1. Ti5Si2Bi in Fmmm, no. 69, Al(Si) defect, 1 in every 8 substituted: HSE06 ΔE_sub 1.60 eV